DFT results

formula	symmetry	system	functional	remark	result
In8Te2Se5S	Pm	sheet, 1 layer	PBE+D3(BJ)	-	average distance from each atom to its closest neighbor 2.665 Å; thickness excluding van der Waals radii 5.748 Å; a 4.090 Å; lattice constant b 14.09 Å
Ge2SeS3	Cm	-	B3LYP	doubtful: it includes the strain energy of another functional's geometry	GeSe2–GeS2 mixing energy (Ibam endmembers as reference) 0.474 meV atom⁻¹